SrAgSi (I-4m2); r2SCAN; DOS within ~0.2 eV of EF: 0.606 states/eV per atom; unscreened plasma energy averaged over polarisation directions: 2.812 eV; in-plane Drude plasma frequency: 2.562 eV; c-axis Drude plasma frequency: 3.254 eV; orientation-averaged ρλ product: 24.91 10⁻¹⁶ Ω m²; basal-plane resistivity scaling figure of merit (ρ0λ): 25.12 10⁻¹⁶ Ω m²
YCuInGa4 (P4/mmm, no. 123); LDA (remark: doubtful: it includes the strain energy of another functional's geometry); ΔEf: -0.3 eV per atom
BaSr2La (P4/mmm, no. 123); PBEsol; C13: 13.92 GPa; C33: 13.88 GPa; C44: 15.25 GPa; unscreened plasma energy averaged over polarisation directions: 2.144 eV; in-plane Drude plasma frequency: 2.313 eV; c-axis Drude plasma frequency: 1.759 eV
Cu3Zn5 (Cmmm, no. 65), on the lattice of Pt3Zn5; r2SCAN; DOS within ~0.2 eV of EF: 0.239 states/eV per atom
RhTeS2 (C2/m, no. 12); r2SCAN; softest optical mode frequency at q = 0 (negative if unstable): 50.12 1/cm
Na2Ca2AsP (P-4m2); r2SCAN+D3(BJ); low-frequency dielectric constant: 9
CuPS4 (P-1, no. 2); rVV10; bulk modulus B: 19 GPa
Rh3In (Pm-3m, no. 221); rev-vdW-DF2 (remark: without LO-TO splitting); top zone-centre optical mode: 219 1/cm
Hg2Zn3Se4Te (R3m, no. 160), at 4 GPa; r2SCAN+D3(BJ); theoretical minimum direct band gap: 0.267 eV
MoWN2 (P-6m2, no. 187); vdW-DF3-opt1; DOS within ~0.2 eV of EF: 0.682 states/eV per atom; average vF: 4.686 10⁵ m/s
La2YLuPSbBi2 (Pm); PET-OMAD-S (machine-learned potential); transverse sound velocity vt of the polycrystalline aggregate: 1.661 km s⁻¹; elastic Debye temperature θD: 177.9 K
AgGeSiAsP2 (P1, no. 1); r2SCAN; bulk modulus B: 79 GPa
tetragonal scheelite BiVO4 (I41/a); vdW-DF2; ΔEf: -2.3 eV per atom
AgAl4 (R-3m, no. 166), on the lattice of CoAl4; optPBE-vdW; DOS within ~0.2 eV of EF: 0.321 states/eV per atom
Ca2Cu4Te3Se (Cm); PBEsol+D3(BJ); conduction-band effective mass: 0.13 m₀
Ti2Cu3Ag (P-6m2, no. 187); PBEsol; ΔEf: -0.1 eV per atom
In2Ga2SbAs3 (R3m); PBEsol0; theoretical E_gap: 0.6 eV
Ca6Mg2O (Fm-3m, no. 225); PET-OMAD-S (machine-learned potential) (remark: without LO-TO splitting); top zone-centre optical mode: 253 1/cm
BiCuSeO (P4/nmm), at 12 GPa; PBEsol; theoretical E_gap: 0.5 eV; vs measured: BiCuSeO (ZrSiCuAs type, P4/nmm) at ambient pressure: band gap 0.8 eV (approximate)
Ti3Zn (I4/mmm); MS2 (remark: doubtful: it includes the strain energy of another functional's geometry); ΔEf: -0.1 eV per atom
AgZnPO4 (I-4, no. 82); PBEsol (remark: without LO-TO splitting); top zone-centre optical mode: 989 1/cm
TiNbRu2 (Fm-3m, no. 225); PBEsol (remark: doubtful); DOS within ~0.2 eV of EF: 0.954 states/eV per atom
SnCd2SSe2 (P3m1, no. 156); PBEsol; C33: 96.00 GPa; C44: 33.85 GPa; νH: 0.315; polycrystalline P-wave velocity: 4.054 km s⁻¹; transverse sound velocity vt of the polycrystalline aggregate: 2.105 km s⁻¹; elastic Debye temperature θD: 247.8 K
ZrCdNAs (R-3m, no. 166), on the lattice of ThCdNAs; PBEsol+SOC; DOS within ~0.2 eV of EF: 0.157 states/eV per atom